LAK on r²SCAN geometries gives an O atom (bonded to 1 In and 2 Ga; to 2 In and 2 Ga without the defect; 2.37 Å from the defect) at an O vacancy holding one H (charge +1; as H on metal; the missing O was bonded to 2 In and 1 Ga; nearest metals Ga at 1.7 Å, In at 2.1 Å, In at 3.3 Å, In at 3.5 Å and Ga at 3.6 Å) in amorphous 2:3:1 indium-gallium-zinc oxide (remark: such values missed their lab check; a learned potential made the glass) a C_Q (e²qQ/h) of ¹⁷O of -2.33 MHz.